compound; space group; system; theory; remark; result; experimental value
Na2CO3; P63/mmc; (10-11) surface; band alignment in G0W0 (on r2SCAN's bands); "about 1.2 eV less on a face of like energy; the crystal distorts in a learned potential"; "G₀W₀ ionization energy (IE) of the lowest-energy facet 6.91 eV; one-shot GW electron affinity at the most stable facet -0.31 eV"; -
(101) tetragonal KLi2SbS4 surface; I-42m; -; band alignment in G0W0 (on r2SCAN's bands); about 1.4 eV more on a face of like energy; "G₀W₀ ionization energy (IE) of the lowest-energy facet 6.41 eV; one-shot GW electron affinity at the most stable facet 2.32 eV"; -
(101) orthorhombic TlBaVO4 surface; Pnma; -; band alignment in G0W0 (on r2SCAN's bands); -; "G₀W₀ ionization energy (IE) of the lowest-energy facet 7.19 eV; G0W0 electron affinity 1.70 eV"; -
(11-1) monoclinic ordered MgSiAs1.5P0.5 surface; C2; -; band alignment in G0W0 (on r2SCAN's bands); -; "G₀W₀ ionization energy (IE) of the lowest-energy facet 6.10 eV; G0W0 electron affinity 3.99 eV"; -
(0001) α-silicon nitride surface; -; -; band alignment in G0W0 (on r2SCAN's bands); -; "G₀W₀ ionization energy (IE) of the lowest-energy facet 8.40 eV; one-shot GW electron affinity at the most stable facet 1.39 eV"; Si3N4 (amorphous): electron affinity = 2.1 eV
(10-1) triclinic ordered Hf0.75Zr0.25O2 surface; P1; -; band alignment in G0W0 (on r2SCAN's bands); -; "G₀W₀ ionization energy (IE) of the lowest-energy facet 7.43 eV; one-shot GW electron affinity at the most stable facet 1.21 eV"; -
orthorhombic AgC4N3 (silver tricyanomethanide); Ima2; (010) surface plane; band alignment in G0W0 (on r2SCAN's bands); -; "G₀W₀ ionization energy (IE) of the lowest-energy facet 7.44 eV; G0W0 electron affinity 1.60 eV"; -
(01-15) rhombohedral Ba2MgB6O12 surface; R-3; -; band alignment in G0W0 (on r2SCAN's bands); -; "G₀W₀ ionization energy (IE) of the lowest-energy facet 8.77 eV; one-shot GW electron affinity at the most stable facet 0.10 eV"; -